First-principles data

Compound, Space group, Case, Functional, Ionisation energy I at the semilocal level [eV], Electron affinity (semilocal DFT) [eV]
(001)-oriented B4O5Cl2 surface, "C2, #5", -, r2SCAN+rVV10, 7.98, 1.91
(100)-oriented TaTeF2 surface, "Immm, #71", -, r2SCAN+rVV10, 5.34, 4.74
LiMoO3Cl, P21/m, (001) surface, r2SCAN+rVV10, 8.29, 6.88
(010)-oriented TlCuO surface, "C2/m, #12", -, r2SCAN+rVV10, 3.49, 3.19